Simulation summary

- the reaction Mo(PF2)(PF3)3* → Mo(PF3)3* + PF2* on Mo(110): rev-vdW-DF2 (remark: this method puts whole depositions too far uphill) energy of reaction with all species adsorbed separately -0.36 eV
- amorphous phase of LaAlO3, reaction La-O + NH3 → La-NH2 + H-O of one molecule with one La-O bond, attack at La in 7-fold O coordination, breaking a typical 2.59 Å bond to O, which has 1 Al and 3 La nearest neighbors and bond angles of 92°, 99° and 102° with that bond: rev-vdW-DF2 on r2SCAN+rVV10 geometries (remark: the same calculation in r2SCAN+rVV10 missed its lab check on reaction energies; a learned potential made the glass; other bonds change too; the search is unsure in glasses with a metal) reaction energy relative to the gas-phase molecule and the pristine glass (negative = exothermic) 1.47 eV
- CH3C(O)NCH* + O* -> CH3C(O)NC* + OH* on Ru (0001): optB88-vdW//rev-vdW-DF2 (remark: not checked against measurements) energy of reaction with all species adsorbed separately 0.44 eV
- OH-covered Cu2O(100) (5.6 bridging OH per nm²), a model for native Cu oxide, reaction O-H* + CoCp2 → O-Co(C5H5)* + CpH (CoCp2 = bis(cyclopentadienyl)cobalt), lateral cell area: 1.43 nm²: HSE06-D3(BJ)//r2SCAN+rVV10 (remark: not checked against measurements) E(adsorbed products) − E(separated reactants) 0.16 eV
- surface reaction OC(O)CFO_ads → OC(O)CO_ads + F_ads on single-crystal Cu(111): rev-vdW-DF2 (remark: not checked against measurements) energy of reaction with all species adsorbed separately 0.54 eV
- hydroxylated wurtzite ZnO(0001) with 5.6 bridging OH/nm², reaction O-H* + Sn(OMe)4 → O-Sn(OMe)3* + MeOH (first ligand exchange), 1.08 nm² slab cell: ωB97M-V//r2SCAN+rVV10 (remark: not checked against measurements; the polar slab has an unscreened field) energy change on going from the separated reactants to the separated products -1.92 eV, E(separated products, best site found) − E(separated reactants) -2.07 eV, product-complex energy relative to the separated reactants (products adsorbed, not yet desorbed) -2.60 eV, energy cost of desorbing the gaseous product from the surface 0.67 eV
- H atom transfer from adsorbed CH2C to the Si-terminated Mo5Si3(110) surface, leaving CHC*: rev-vdW-DF2 (remark: not checked against measurements) energy of reaction with all species adsorbed separately 0.29 eV
- the reaction CHNH2* → CHNH* + H* on Al/Rh-terminated RhAl(110): optB88-vdW//rev-vdW-DF2 (remark: not checked against measurements) energy of reaction with all species adsorbed separately -0.34 eV
- formation of SiBrCl* and an adsorbed bromine atom from SiBr2Cl* on silicon-terminated C49-type TiSi2(021) (Miller indices for a < c < b): optB88-vdW//rev-vdW-DF2 (remark: not checked against measurements) energy of reaction with all species adsorbed separately -0.63 eV
- the reaction HCHO* → CH2* + O* on W(110): RPBE//rev-vdW-DF2 (remark: not checked against measurements) energy of reaction with all species adsorbed separately -1.63 eV
- NiAl(110) with 4.3 Cl per nm² on the terrace, etch step *AlCl + *Cl → AlCl2(g) (the Al is an adatom, and takes Cl from the terrace), lateral cell area of 0.92 nm²: rev-vdW-DF2//r2SCAN+rVV10 (remark: not checked against measurements; the open-shell product is less sure) reaction energy to the separated products 2.63 eV, desorption energy of the gaseous reaction product 3.10 eV
- H-saturated 4H-SiC(000-1) with single-bilayer steps, reaction Cl(g) + H* → HCl(g) (abstraction by a radical) at a surface Si atom at a step's edge, 2.62 nm² slab cell: r2SCAN+rVV10 (remark: not checked against measurements; a carrier lies partly on the slab's underside) energy change on going from the separated reactants to the separated products -0.71 eV
- SiO2 (amorphous, 4.1 surface F per nm²), reaction F* + aniline → NHPh* + HF, lateral cell area: 1.45 nm²: rev-vdW-DF2//r2SCAN+rVV10 (remark: not checked against measurements; one patch of a glass that a learned potential made; the slab has a lower form) E(adsorbed products) − E(separated reactants) 0.39 eV, ΔEr for non-interacting reactants going to non-interacting products 0.71 eV, energy of the separated products relative to the separated reactants, with surface annealing 0.59 eV, reaction energy for desorption of the gaseous product 0.32 eV
- hydrogenated amorphous silicon carbon nitride (SiCN:H) with 39 at.% H (model composition Si36N22C28H54), reaction Si-N + HCl → Si-Cl + H-N of one molecule with one Si-N bond, one typical 1.77 Å Si–N bond, bonded neighbours: 3 N and 1 C for the target Si, 3 Si for the outgoing N, whose back-bonds lie at 118° and 122° to the bond: r2SCAN+rVV10 (remark: this method missed its lab check on reaction energies; the glass is a bond-switching model) reaction energy relative to the gas-phase molecule and the pristine glass (negative = exothermic) -0.79 eV
- *Hf(NH)Cl3 → *HfNCl3 + *H on the Hf/N-terminated HfN(100) facet: optB88-vdW//rev-vdW-DF2 (remark: this method puts whole depositions too far uphill; the program warned about an electronic state) energy of reaction with all species adsorbed separately 0.24 eV
- clean Ir(111), reaction BuSH → C4H9S* + H* (by C-H scission; BuSH = butanethiol), lateral cell area: 1.02 nm²: rev-vdW-DF2//r2SCAN+rVV10 (remark: not checked against measurements) E(adsorbed products) − E(separated reactants), with the surface annealed -1.63 eV
- Si(110) surface with all other surface sites capped by H, reaction Cl* + H* → HCl(g) (recombinative desorption) at two bonded surface atoms (Si-Cl and Ge-H), 1.25 nm² slab cell: HSE06-D3(BJ)//r2SCAN+rVV10 (remark: not checked against measurements) reaction energy to the separated products 2.66 eV, ΔE_rxn (adsorbed products, before desorption) 2.33 eV, energy cost of desorbing the gaseous product from the surface 0.33 eV
- fluorinated (-111) facet of m-HfO2 carrying 18.3 F per square nanometre, ligand transfer F* + TiCl4 → Cl* + TiFCl3, which hands Cl to a top Hf atom (originally bonded to 5 F and 3 O; already with 1 Cl in place of as many F), lateral cell area of 1.31 nm²: r2SCAN+rVV10 (remark: not checked against measurements; the ligand ends on another atom; the starting surface has a lower form; the surface is metastable, as it has a lower form) energy change of reaction, separated reactants to products after desorption 0.11 eV, desorption energy of the gaseous reaction product 0.36 eV
- F atom transfer from adsorbed PF3 to the Al-terminated RuAl(100) surface, leaving PF2*: RPBE//rev-vdW-DF2 (remark: not checked against measurements; an adsorbate has partly split) energy of reaction with all species adsorbed separately -0.63 eV
- CNH* dissociation into NH* and C* on the Si-terminated CoSi2(111) surface: optB88-vdW//rev-vdW-DF2 (remark: not checked against measurements; the surface itself rearranges) energy of reaction with all species adsorbed separately 0.91 eV
- the reaction IrCl2* → IrCl* + Cl* on Si-terminated IrSi(011) (axes b < a < c): optB88-vdW//rev-vdW-DF2 (remark: this method puts whole depositions too far uphill) energy of reaction with all species adsorbed separately -0.61 eV
- NHNH* → 2 NH* on N/Ti-terminated TiN(100): rev-vdW-DF2 (remark: not checked against measurements) energy of reaction with all species adsorbed separately 0.05 eV
- cyclo[C(CH2CH3)(O)CHCHCHCH]* → cyclo[C(CH2CH3)(O)CHCCHCH]* + H* on Rh(211): r2SCAN+rVV10//rev-vdW-DF2 (remark: not checked against measurements; the slab's lower magnetic state isn't used) energy of reaction with all species adsorbed separately 0.05 eV
- SiH3SiH2SiH2* → SiH2SiH2* + SiH3* on Si-terminated NbSi2(10-12): r2SCAN+rVV10//rev-vdW-DF2 (remark: not checked against measurements; an adsorbate has partly split) energy of reaction with all species adsorbed separately -0.85 eV
- amorphous Ta2O5, reaction Ta-O + NH3 → Ta-NH2 + H-O of one molecule with one Ta-O bond, at one 2.13 Å bond picked as typical, with the attacked Ta bonded to 6 O, and the leaving O to 3 Ta at angles of 98° and 147° to the bond: PBE0-D3(BJ) on r2SCAN+rVV10 geometries (remark: the same calculation in r2SCAN+rVV10 missed its lab check on reaction energies; a learned potential made the glass; other bonds change too; the search is unsure in glasses with a metal; the attacked bond doesn't fully break) reaction energy relative to the gas-phase molecule and the pristine glass (negative = exothermic) 1.03 eV
- (2×1)-reconstructed Si(100) carrying one Cl on every dimer atom, etch step Cl2(g) → Cl (near the surface, with no covalent bond to it) + Cl (on a further Si), with none of the surface's bonds parted (the first reaction of Cl2 near the Si-Ge back bond of (*Ge)SiCl3; once the site has reacted with 2 Cl2; Ge in place of three of the site's Si neighbours), lateral cell area of 1.18 nm²: r2SCAN+rVV10 (remark: not checked against measurements; includes the strain of a crowded layer; the product is barely a minimum) reaction energy with the separated reactants as the zero of energy 1.02 eV
- Ta(NH2)Cl* → TaCl* + NH2* on TaN(10-11) (ε phase, N-term.): rev-vdW-DF2 (remark: this method puts whole depositions too far uphill) energy of reaction with all species adsorbed separately -0.06 eV
- reaction cyclo[CH2CH2CH2CH2CH2CH2]* → cyclo[CH2CH2CH2CH2CH2CH]* + H* on Al-terminated γ-TiAl(110): rev-vdW-DF2 (remark: not checked against measurements) energy of reaction with all species adsorbed separately 0.22 eV
- SiBr2Cl2(ads) → SiBr2Cl(ads) + Cl(ads) on hexagonal MoSi2(10-11) (Si termination): rev-vdW-DF2 (remark: not checked against measurements; the surface itself rearranges) energy of reaction with all species adsorbed separately -0.91 eV
- H atom transfer from adsorbed NH3 to the Al-terminated Al3Ti(110) surface, leaving NH2*: optB88-vdW//rev-vdW-DF2 (remark: not checked against measurements) energy of reaction with all species adsorbed separately -0.43 eV
- the reaction Si2H6* + Cl* → SiH3SiH2* + HCl* on Si-terminated tetragonal WSi2(112): rev-vdW-DF2 (remark: not checked against measurements) energy of reaction with all species adsorbed separately 0.59 eV
- hydroxylated bixbyite In2O3(111) with 3.4 bridging OH/nm², reaction OH* + MeSO3H → O3SMe* + H2O (surface group's replacement), 1.78 nm² slab cell: RPBE//r2SCAN+rVV10 (remark: not checked against measurements; the product isn't quite the equation's) energy change on going from the separated reactants to the separated products -0.56 eV, product-complex energy relative to the separated reactants (products adsorbed, not yet desorbed) -0.99 eV, energy cost of desorbing the gaseous product from the surface 0.43 eV